compound & space group & theory & remark & ω_max(Γ) [1/cm] \\
\hline
ScAlO3 & #161 & DFT (PBE) & without LO-TO splitting & 678 \\
ordered Hf0.8Zr0.2N & #71 & MACE-MPA-0 (machine-learned potential) & without LO-TO splitting & 468 \\
In3Al2P4As & #160 & DFT-LDA & without LO-TO splitting & 449 \\
TiNiSi & #216 & DFT (PBEsol) & without LO-TO splitting & 344 \\
MgCd2HgSe4 & Cm & PET-MAD-S 1.6 (machine-learned potential) & without LO-TO splitting & 285 \\
ZnSnO3 & C2/m & rigid-ion Morse (force field) & without LO-TO splitting & 786 \\
CoNiF4 & #65 & CHGNet 0.3.0 (machine-learned potential) & without LO-TO splitting & 393 \\
Fe3PtNi2 & #12 & EAM (force field) & without LO-TO splitting & 285 \\
ZrMoCN & #156 & PET-OMat-S (machine-learned potential) & without LO-TO splitting & 705 \\
WRuO4 & #65 & PET-OMAD-S (machine-learned potential) & without LO-TO splitting & 755 \\
W3GeSi5 & #42 & MACE-MPA-0 (machine-learned potential) & without LO-TO splitting & 394 \\
ZnI2O6 & P3 & SevenNet-l3i5+D3(BJ) (machine-learned potential) & without LO-TO splitting & 742 \\
Sc3In2N5 & Immm & MACE-MPA-0 (machine-learned potential) & without LO-TO splitting & 583 \\
Ga2Al3As4Sb & #160 & PET-OMat-S (machine-learned potential) & without LO-TO splitting & 360 \\
Ta2NbN3 & #38 & MACE-MPA-0 (machine-learned potential) & without LO-TO splitting & 527 \\
TaVN2 & #44 & MACE-MPA-0 (machine-learned potential) & without LO-TO splitting & 471 \\